DFT results

[PET-OMat-S (machine-learned potential)] monoclinic Ni2Y4Si3Ge (Cm, No. 8): shear modulus (Hill average) = 58.35 GPa, Young's modulus (Hill average) = 145.3 GPa, highest zone-centre vibration of the computed cell = 331.2 cm⁻¹, energy of mixing from Y2NiSi2 and Y2NiGe2 in the C2/m structure = 5.704 meV/atom, Poisson's ratio (Hill average) = 0.245, longitudinal speed of sound in a polycrystal = 5.639 km/s
[PBEsol] BiSb6As (R3m): volume = 30 Å³/atom
[HSE06] orthorhombic SnPd2Ca (Pmmn, No. 59), (100)-oriented surface, d_slab = 11.4 Å (remark: doubtful: it includes the strain energy of another functional's geometry): surface energy = 1.0 J/m2
[PBEsol] tetragonal SnSiGe2 (P-4m2, No. 115): calculated gap between filled and empty levels = 0.000 eV
[r²SCAN+D3(BJ)] trigonal Zn2MgN2 (P-3m1, No. 164), (10-11)-oriented surface, d_slab = 12.8 Å: electron affinity = 3.2 eV
[r2SCAN] tetragonal Fe3B2 (P4/mbm, No. 127): density of states within about 0.4 eV of the Fermi level = 0.396 states/eV per atom, spin polarisation near the Fermi level = -29.39 %, largest spin moment on one atom = 2.732 μB
[PBEsol] Cs2TlRuF6 (Fm-3m), (110) surface, 6.5 Å film: ionization potential = 3.4 eV
[r²SCAN+rVV10] rhombohedral CoI3 (R-3, No. 148), two-dimensional (2D) nanosheet, 2 monolayers: ionization potential = 5.7 eV